First-principles data

[HSE06] LuTlS2 in R-3m: calculated band gap = 1.75 eV
[HSE06] Ga4B3O9F3 in P2: calculated band gap = 6.10 eV
[PBEsol] Ba2CoSi2O7 in P-421m: calculated band gap = 0.78 eV
[r2SCAN] Fe8Co7Rh3 in P4/mbm: calculated band gap = 0.00 eV